Simulation summary

At the DFT (PBEsol) level, the vacancy in face-centered cubic platinum (remark: this method missed its lab check) shows an isotropic elastic dipole (positive for lattice expansion) of -11.9 eV.

At the ωB97M-V/SMD//B3LYP-D4 level, Ge-Ge oxidation in GeH(GeH₃)(SiH₃)-GeH₃ (SiGe model cluster) by H₂O₂(aq) (microsolvated by 3 additional waters, 1 mol/L etchant, concerted oxidation) (remark: this method missed its lab check) shows an E_elec(RC) rel. to isolated reactants of -26.5 kJ/mol and a ΔE_elec of the product complex vs. separated reactants of -373.4 kJ/mol.

According to ωB97X-D3(BJ), the transition state of the gas-phase reaction Zr(N(CH3)2)4 + cyclo[NHSiH2NHSiH2] → Zr(cyclo[NSiH2NHSiH2])(N(CH3)2)3 + HN(CH3)2 (singlet path; second reactant: a molecular model of a silazane ring of two Si; surface modeled: silicon nitride) has an imaginary frequency magnitude of 1132 1/cm and a sum of Hirshfeld charges on the atoms of the first reactant of 0.12 e.

At the r2SCAN-D4//ωB97X-D3(BJ) level, the gas-phase dissociative electron attachment e⁻ + Ti(CF3)(OMe)3 → Ti(OMe)3⁻ + CF3 (remark: not checked against measurements) shows a thermodynamic threshold energy at 0 K of 2.71 eV.

According to optB88-vdW//rev-vdW-DF2, N(CH₃)₃ adsorbed on the (110) facet of Al₃Ti with Al as the terminating layer (remark: the same calculation in rev-vdW-DF2 missed its lab check on binding energies) has a Gibbs free energy change on adsorption (harmonic) at 200 °C and 10 Pa of 0.18 eV, a Gibbs free energy change on adsorption (harmonic) at 300 °C and 10 Pa of 0.43 eV and a Gibbs free energy change on adsorption (harmonic) at 400 °C and 10 Pa of 0.68 eV.

According to optB88-vdW//rev-vdW-DF2, c-[C(C(CH)(CH₃))CHCHC(CH₃)CHCH]* → c-[C(C(C)(CH₃))CHCHC(CH₃)CHCH]* + H* on Ru(0001) (remark: not checked against measurements) has a reaction energy at infinite separation of the adsorbed species of -0.19 eV.

According to harmonic transition-state theory on rev-vdW-DF2, the reaction of adsorbed H₂O with adsorbed O to give 2 adsorbed OH on W(110) (remark: this method missed its lab check on barriers) has a 300 °C reverse rate constant per site at unit coverages, log10(k/s⁻¹) of 10.2.

According to r2SCAN+rVV10, wurtzite AlN with B on 8.33% of the cation sites ((0001) film at -1% biaxial strain, one quasi-random Al44B4N48 cell) (remark: this method missed its lab check) has an ion-clamped dielectric constant perpendicular to c of 4.24 and an optical dielectric constant along the c-axis of 4.46.

According to DD-PBE0 on HSE06 geometries, manganese on the silicon site in 4H-silicon carbide (P6₃mc) (4H polytype, charge -1, spin 2, on the quasi-cubic site of Si, about Cs symmetry, nucleus: Mn with 4 C at 2.01 to 2.04 Å, part of the defect and with the most spin) has an atomic spin population (Voronoi partitioning) of 3.692 electrons.

According to ωB97M-V//PBE0-D3(BJ), the gas-phase reaction SnCl3(OtBu) → SnCl2(OtBu) + Cl has a BDE at 298 K of 355.3 kJ/mol, a Gibbs energy change on reaction at 298 K and 1 bar of 313 kJ/mol, a Gibbs energy change on reaction at 500 K and 1 bar of 284 kJ/mol and a Gibbs energy change on reaction at 700 K and 1 bar of 255 kJ/mol.

According to r2SCAN meta-GGA, host Zn-O bond close to the interface of an amorphous HfO₂ film on amorphous InGa₃Zn₂O₈ (0.3 Å into the amorphous HfO2 from interface 1, total charge 0, reaction: Zn-O + H2O → Zn-OH + H-O) (remark: one path at one site in one model; not checked against measurements) has an Ea (forward) of 1.09 eV, a reverse energy barrier of 0.74 eV and an energy change of the reaction (products minus reactants) of 0.35 eV.

According to r2SCAN-D4//PBE0-D3(BJ), the gas-phase reaction Zr(tBu)Cl3 → ZrCl3 + tBu (remark: not checked against measurements) has a BDE at 298 K of 234.6 kJ/mol.

According to LAK on r2SCAN geometries, an O atom (bonded to 1 In, 1 Ga and 1 Zn; 2.68 Å from the defect) at interstitial H (charge -1; as H on metal; nearest metals In at 1.8 Å, In at 2.0 Å, In at 3.0 Å, Ga at 3.0 Å and Zn at 3.2 Å) in a-In–Ga–Zn–O with cation ratio In:Ga:Zn = 2:1:2 (remark: such values missed their lab check; a learned potential made the glass; usually not the lowest form at this charge) has a nuclear quadrupole coupling constant C_Q of ¹⁷O of -5.25 MHz.

According to HSE06-D3(BJ)//r2SCAN+rVV10, the reaction H(g) + Cl* → HCl(g) (abstraction by a radical) at a surface Ge atom on Cl-covered Ge(111) (1.25 nm² cell) (remark: r2SCAN+rVV10 missed its lab check on barriers) has an Ea from the adsorbed state of 0.13 eV, a TS energy vs. separated reactants of 0.11 eV, a barrier for the back reaction of the adsorbed products of 1.16 eV and a maximum uphill energy along the full pathway through desorption, from any state to any later one of 0.18 eV.

At the r2SCAN meta-GGA level, a vacancy on the aluminum sublattice in NiAl₃ (Pnma) (remark: not checked against measurements) shows a migration volume ΔVm along [010] of 1.5 Å³, an effective attempt frequency ν* from the Vineyard formula, b direction of 5.4 THz and an absolute value of the imaginary vibrational frequency of the transition state for the hop along b of 2.9 THz.

At the r2SCAN meta-GGA level, symmetric [1-210] tilt GB on the (30-34) plane in hcp Re (remark: not checked against measurements) shows a single-crystal cleavage work parallel to the boundary planes of 7.23 J m⁻².

According to scalar-relativistic r2SCAN, an isolated pair of neutral Ti and Bi atoms (lowest electronic state found, relative to the separate atoms) (remark: not checked against measurements; r2SCAN's free Ti atom has a configuration that isn't the lowest in CCSD(T); lacks spin-orbit coupling, which matters here) has an interatomic potential at 1.8 Å of 6.982 eV, an interatomic potential at 2 Å of 1.913 eV, an interatomic potential at 2.2 Å of -0.505 eV and an interatomic potential at 2.4 Å of -1.506 eV.

According to B3LYP-D4/C-PCM with no outer waters, [Ta(C₂O₄)(OH)₄]⁻(aq) (distorted octahedral, singlet, ligand bound by 2 carboxyl O; ligand, in any protonation state: oxalate) has a bond distance d(O–H) for the H with the most positive atomic charge of 0.969 Å, an E_ZPE of 202.5 kJ/mol and a CN_Ta of 6.

According to RPBE//rev-vdW-DF2, the elementary step H₂O* + * → OH* + H* on Mo(111) has a barrier height from the adsorbed reactant to the transition state of 0.56 eV and an Ea,app (from the gas-phase reactant) of 0.15 eV.

According to RPBE, substitutional S on W sites at the WSi₂(110)/TiN(111) interface (tetragonal WSi₂, N-terminated TiN) (1 solute per 0.71 nm², 4:9 surface unit cell match, twist angle 0.2°, TiN strain 1.2% and 0.4%) (remark: the same calculation in r2SCAN missed its lab check; an idealized interface, with no sites tried inside the TiN; a lower, rearranged form isn't counted) has a solute-induced change in the work of separation per solute atom in the Rice-Wang model, solute on the WSi₂ side after fracture (negative = embrittling) of -3.62 eV.

At the PBEsol on r2SCAN geometries level, palladium diffusing by the vacancy mechanism in nickel monoaluminide (NiAl) (Pm-3m) (substitutional on the Ni site, paired with a Ni vacancy, chemical potentials limited by the elemental phases or spontaneous vacancy formation, competing compounds neglected) (remark: the same calculation in r2SCAN missed its lab check; an upper bound; diffusion in real samples may be far faster) shows a Q with thermal equilibrium vacancies (Ni-rich limit) of 3.70 eV and a Q with thermal equilibrium vacancies (Al-rich limit) of 2.59 eV.

According to RPBE//rev-vdW-DF2, Ti(CH3NCH2)(N(CH3)2) adsorbed on Si-terminated TiSi(210) (axes b < c < a) (remark: the same calculation in rev-vdW-DF2 missed its lab check) has a ΔE_form (ref. Ti(s), CH₄(g), NH₃(g), H₂(g)) of 3.89 eV.

According to scalar-relativistic Hartree-Fock, the beryllium–gold neutral-atom pair in isolation (lowest-energy spin-unrestricted solution found) (remark: unlike r2SCAN's) has a net unpaired electron count at an internuclear distance of 0.3 Å of 3.

At the DFT (PBEsol) level, Ti on Hf's site in a stack of monoclinic HfO₂(010) between TiN(001) electrodes with 7.5 more O per nm² (2.9 Å off the electrode's outermost plane at interface 1, site: 7 O, 9.4×10¹³ per cm²) (remark: one site in one model) shows a number of electrons donated to the metal gate by the defect, Bader partitioning of -0.01 and a Q_Bader(Ti) of 2.21 e.

According to HISS, a platinum interstitial defect in beta-silicon nitride (P6₃/m) (total magnetic moment 1 μB for q = +1 and 0 μB for q = 0) has a ΔQ in the one-dimensional configuration coordinate diagram (+1/0) of 10.04 amu^½ Å and a maximum atomic displacement between charge states +1 and 0 of 0.69 Å.

According to B2GP-PLYP-D3(BJ)//ωB97X-D3(BJ), gaseous MoCl3(NEtMe) (name: trichloro(ethylmethylamido)molybdenum) (remark: not checked against measurements) has a vertical electron affinity of 1.23 eV, an adiabatic electron affinity of 1.97 eV and a VDE of the anion of 2.89 eV.

According to ωB97M-V without VV10//ωB97X-D3(BJ), gaseous NiCl2(PH3) (name: dichloro(phosphine)nickel) (remark: not checked against measurements) has an average static electronic dipole polarizability of 12.5 Å³.

At the r2SCAN+rVV10 level, the reaction O-H* + Si2Cl6 → O-Si(SiCl3)Cl2* + HCl (first ligand exchange; SiCl3 = trichlorosilyl) on hydroxylated monoclinic HfO₂(-111) with 2.3×10¹⁴ cm⁻² terminal and 2.3×10¹⁴ cm⁻² bridging OH groups (1.31 nm² surface cell) (remark: the saddle may be that of another motion) shows a zero-point correction to the activation barrier (from an intermediate) of -0.11 eV and a ZPE contribution to the saddle-point energy relative to the separated reactants of 0.04 eV.

According to PBE0-D3(BJ)/SMD//B3LYP-D4 with no outer waters, the aqueous half-reaction [RuO3(OH)(H2O)] + H⁺ + e⁻ ⇌ [RuO(OH)4] (remark: the same calculation in ωB97M-V/SMD missed its lab check; the method's mean absolute error on like measurements is 0.38 V) has a standard electrode potential vs SHE of 1.74 V.

According to r2SCAN meta-GGA, the Σ43 (335)[1-10] symmetric tilt grain boundary in fcc Cu (remark: not checked against measurements; the work of separation may be too high; may not be converged; may depend on the cell's size) has an ideal work of separation of 2.85 J m⁻².

At the PBEsol on rescaled r2SCAN geometries level, a boron interstitial defect in titanium aluminide (TiAl) (P4/mmm) (lowest-energy site, B coordinated by 2 Al and 4 Ti, B from B₂H₆ with H₂ as by-product) (remark: not checked against measurements; run without spin, though r2SCAN would give the crystal moments) shows a dissolution energy neglecting zero-point vibrations of 0.11 eV and a heat of solution with the ZPE correction calculated in r2SCAN of -0.21 eV.

At the r2SCAN on r2SCAN+rVV10 geometries level, a free-standing (-101) slab of monoclinic (P21/c) ZrO₂ with 8 cation layers (35 Å² surface cell, 3 H₂O added to each of the top and bottom faces) (remark: not checked against measurements; sensitive to the arrangement of H) shows an abs(E_vac(top face) − E_vac(bottom face)) of 0.00 eV.